Calculated properties

AuPdCs₂O₄ (010) [Amm2], 7.8-Å-thick slab / DFT (r2SCAN) / density of states within about 0.2 eV of the Fermi level 0.729 states/eV per atom
Sr5N2S2 [C2/m], (010) surface, 9.7 Å film / HISS (remark: doubtful: it includes the strain energy of another functional's geometry) / surface energy 0.64 J/m²
BiSnPt₂, (001)-oriented slab, ~15 Å thick ({10-10} of the parent hexagonal lattice), outermost Bi replaced by P / DFT-PBEsol / work function 5.35 eV
Cd₆S₅Se [P2/m], phosphorus incorporated on the sulfur sublattice (site 3 of 3), 1 of 10 replaced / AM05 / calculated gap between filled and empty levels 0.000 eV
Al₆PAs₃Sb₂ [P3m1], neutral phosphorus vacancy, 48 atoms per supercell / DFT (r2SCAN) / calculated gap between filled and empty levels 0.000 eV
NbHf₃Sc₂N₆ [C2/m], neutral scandium on the hafnium site (site 2 of 2), supercell size: 36 atoms, reference: pure elements / vdW-DF2 (remark: doubtful: it includes the strain energy of another functional's geometry) / formation energy -0.95 eV
Rb3VCO8 [Cm], neutral O vacancy (site 5 of 6), 26-atom cell / DFT-PBEsol / calculated widest gap near the Fermi level 2.329 eV / calculated gap between filled and empty levels 2.329 eV
Pd₂Sc₃Mg (110) [P4/mmm], 11.9-Å-thick slab / DFT (LDA) / work function 3.80 eV
NbRu3 [I4/mmm] / MS-B86bl / density of states within about 0.4 eV of the Fermi level 1.040 states/eV per atom
hexagonal GST147 [P3̄m1], niobium incorporated on the antimony sublattice (site 2 of 2), 1 of 16 replaced / EV93 / net spin moment of the cell 1.995 μB / largest spin moment on one atom 1.441 μB
NiTiSc (001) [Pnma], 3.7-Å-thick slab / hybrid DFT (HSE06) / calculated band gap 0.00 eV
Sc₃CP (110) [Cmcm], 13.3-Å-thick slab / hybrid DFT (HSE06) / density of states within about 0.2 eV of the Fermi level 0.501 states/eV per atom
PtPd2Te3Se3 [R3], sheet, 3 layers / DFT (LDA) (remark: doubtful) / work function 4.59 eV
chalcopyrite copper aluminum telluride, tantalum incorporated on the aluminum sublattice, 1 of 8 replaced / DFT (LDA) (remark: doubtful: it includes the strain energy of another functional's geometry) / substitution energy 3.02 eV
SrTaNO2 [I4cm], neutral N vacancy, 40-atom cell / rVV10 (remark: doubtful: the moment doesn't fit the electron count, so bands are partly filled on this k-mesh) / calculated widest gap near the Fermi level 1.215 eV / calculated gap between filled and empty levels 0.000 eV [experimental value: undoped SrTaNO2 (perovskite, I4/mcm): optical gap 2.1 eV (powder, 298 K, diffuse reflectance onset)]
Hf₃Se₂Te₄ [P3m1], neutral hafnium vacancy (site 2 of 3), supercell size: 36 atoms, reference: pure elements / HSE06+D3(BJ) (remark: doubtful: it includes the strain energy of another functional's geometry) / formation energy 5.81 eV
β-ZrSi [Cmcm], In substituting for Zr, 1 in 12 / DFT (LDA) / density of states within about 0.4 eV of the Fermi level 0.422 states/eV per atom
ordered WSe₁.₅Te₀.₅ [Pm] / r2SCAN+D3(BJ) / formation energy -0.43 eV per atom
Zn₄Mg₄Ba₃ [I4̄2m], potassium incorporated on the barium sublattice, 1 of 9 replaced / hybrid DFT (HSE06) / density of states within about 0.4 eV of the Fermi level 0.692 states/eV per atom
BaInP [P4/nmm], neutral Ba vacancy, 24-atom cell, from the pure elements / DFT-PBEsol / formation energy 5.07 eV
AlMoHf₆ [C2/m], neutral aluminum on the hafnium site (12-fold site), supercell size: 32 atoms, reference: pure elements / DFT (r2SCAN) / formation energy -0.54 eV
AlAuS₂ (110) [P2/c], 9.4-Å-thick slab / DFT (LDA) / calculated band gap 1.06 eV
InGaTe5 [Cmc21] / r2SCAN+D3(BJ) / volume 33.7 Å³ per atom
V2Si2O7 [Fd-3m] / HISS / calculated widest gap near the Fermi level 5.015 eV / calculated gap between filled and empty levels 5.015 eV / largest spin moment on one atom 1.696 μB
CsBi2F7, (100) film, about 7 Å thick (on the ordered crystal's own axes), with Br for the outermost F / DFT (r2SCAN) / electron affinity 3.60 eV
bismuth trioxide (010) [Pbcn], 10.4-Å-thick slab / DFT (LDA) (remark: doubtful: it includes the strain energy of another functional's geometry) / surface energy 0.37 J/m²
NiYP₂ (100) [I4̄m2], 7.5-Å-thick slab / PBEsol+DMFT / largest lasting moment of a d shell in the paramagnet 0.043 μB / largest instantaneous moment of a d shell 0.990 μB / mass enhancement of the quasiparticles 1.065
Pt₄Co₃Fe₂ (001) [C2/m], 7.5-Å-thick slab / DFT (LDA) / net magnetic moment 1.44 μB per atom
FeLaSi₂ [R3̄m] / MACE-MPA-0 (machine-learned potential) / volume 18.4 Å³ per atom
TiTaMo2 [P4mm] / r2SCAN+D3(BJ) / density of states within about 0.4 eV of the Fermi level 0.974 states/eV per atom
AlCo₃Mn₅Nb₃ [P3m1], neutral manganese vacancy (next to 3 Co, 3 Mn and 6 Nb), supercell size: 36 atoms, reference: pure elements / DFT (r2SCAN) (remark: doubtful: the cells may be in different spin or electronic states, so their differences needn't come from the stated change) / formation energy -0.65 eV
Ni₂PtB [Cmcm] / DFT-PBEsol / density of states within about 0.2 eV of the Fermi level 0.569 states/eV per atom / shear modulus (Hill average) 67.43 GPa / Young's modulus (Hill average) 185.9 GPa / Poisson's ratio (Hill average) 0.378 / longitudinal speed of sound in a polycrystal 5.149 km/s / transverse speed of sound in a polycrystal 2.279 km/s